{"formula": "MgCu₄In", "sg": "F-43m, #216", "xc": "r²SCAN", "ρ(300 K) [μΩ cm]": 9.0}
{"formula": "antifluorite Mg₂Si", "xc": "an independent-particle absorption spectrum (r²SCAN, shifted to G0W0's gap)", "calculated energy of the absorption threshold above the fundamental gap [eV]": 1.90}
{"formula": "NaTe₃", "sg": "P4/nmm, #129", "xc": "r²SCAN+rVV10", "cell volume per atom [Å^3/atom]": 31.5}
{"formula": "Zn₂NiGeO₅", "sg": "Cm, #8", "xc": "r²SCAN", "heat of formation [eV per atom]": -1.50}
{"formula": "HoH", "sg": "P4₂/mmc, #131", "xc": "r²SCAN", "cell volume per atom [Å^3/atom]": 16.6}
{"formula": "CaBiO₂Br", "sg": "P2₁/m, #11", "xc": "HSE06", "high-frequency dielectric constant": 3.82, "wavenumber of the lowest optical phonon at the Γ point [cm^-1]": 50, "highest zone-centre vibrational frequency including the LO shift [cm^-1]": 614}
{"formula": "LiLa2SbO6", "sg": "R-3", "xc": "GGA-PBEsol", "remark": "without LO-TO splitting", "highest optical phonon frequency at Γ [cm^-1]": 664}
{"formula": "CsTlWO₄", "sg": "C2/c, #15", "xc": "r²SCAN", "total magnetic moment per atom [μB/atom]": 0.00}
{"formula": "LuGaS₂", "sg": "R3m, #160", "xc": "HSE06", "calculated smallest direct gap [eV]": 2.82}
{"formula": "LaRh₃Al₂", "sg": "P6/mmm, #191", "xc": "GGA-PBEsol", "total magnetic moment per atom [μB/atom]": 0.00}
{"formula": "ThSbAs", "sg": "P4/nmm, #129", "xc": "r²SCAN", "density [g/cc]": 8.85, "formation energy with respect to competing phases [meV per atom]": -18, "cohesive energy [eV per atom]": 4.94, "electronic DOS g(EF) [per eV per atom]": 0.26}
{"formula": "SnBr2", "sg": "Pnma", "xc": "r²SCAN+rVV10", "wavenumber of the lowest optical phonon at the Γ point [cm^-1]": 17, "highest zone-centre vibrational frequency including the LO shift [cm^-1]": 184, "average polar-mode frequency ⟨ω⟩ [cm^-1]": 44}